First-principles data

[r2SCAN with HSE06 band edges] InAl3P4 (P-43m), Ru on In's site, an ordered alloy (remark: such peaks were too low in GaN): free-to-bound emission peak (radiative hole capture, initial q = 0) = 1.00 eV
[r2SCAN with HSE06 band edges] rhombohedral BTO, W at an interstitial site (remark: a lower state may be missing; an unsure finite-size correction; the guest may have taken a host atom's site; such peaks were too low in GaN): free-to-bound emission peak (radiative hole capture, initial q = +5) = 1.53 eV